First-principles data

Calculations on MnFe4PdNi4 [P4mm] with OFR2 yield a DOS within ~0.4 eV of EF of 0.726 states/eV per atom, a spin polarization ratio near the Fermi energy of -41.16 % and a largest single-site spin moment (m_max) of 3.490 Bohr magnetons.
Calculations on Sn substituting for Sb in K4Cu2SbBi [Amm2] (1 in 4) with r2SCAN+rVV10 (remark: doubtful: it includes the strain energy of another functional's geometry) yield a substitution energy of 1.54 eV.
Calculations on Au4Ba2Ge3Zn [No. 115] with HSE06 yield a DOS within ~0.4 eV of EF of 0.358 states/eV per atom.
Experimentally, NbSe2 (P63/mmc) has a = 3.45 Å (2H). Calculations on 2H-niobium diselenide with rVV10 yield an a-axis length of 3.506 Å and a lattice constant c of 12.98 Å.
With HSE06, we obtain for the (1 1 0) surface of HfMn2Nb [No. 123] (4.3 Å thick) a calculated band gap of 0.00 eV.
Calculations on the (11-20) surface of AgLa2Si3 [No. 187] (4.2 Å thick) with HSE06 yield a calculated band gap of 0.00 eV.
Calculations on C4Ta2WZr [No. 119] with PBEsol yield a stiffness matrix element C33 of 751.1 GPa, a stiffness matrix element C44 of 172.9 GPa, a Hill-averaged Poisson ratio of 0.228, an isotropic aggregate VP of 6.941 km/s, a shear sound speed (polycrystalline) of 4.121 km/s and a Debye temperature from elastic wave velocities of 609.1 K.
With LDA, we obtain for the Mg_Al defect in antiperovskite AlCTi3 (1/8 substitution) (remark: doubtful: it includes the strain energy of another functional's geometry) a substitution energy of 1.21 eV.
With HSE06, we obtain for MgY2GeO6 [R-3] an E_f of -2.94 eV atom⁻¹.
With HSE06, we obtain for the V_Cd× defect (site 3 of 5) in Cd5MgS4Te2 [No. 8] (36-atom supercell) (remark: doubtful: a hybrid seldom loses a moment, so this one has probably kept a false state from its start) a calculated widest band gap in the vicinity of the Fermi level of 1.234 eV, a total magnetization of the cell of 0.000 Bohr magnetons and a largest single-site spin moment (m_max) of 0.002 Bohr magnetons.
Calculations on BaIrO5 [P-1] with PBEsol yield a volume per atom of 13.5 Å³ per atom.
With PBEsol, we obtain for the Pt_Ir defect in IrSn [No. 164] (1/18 substitution) a DOS within ~0.4 eV of EF of 0.429 states/eV per atom.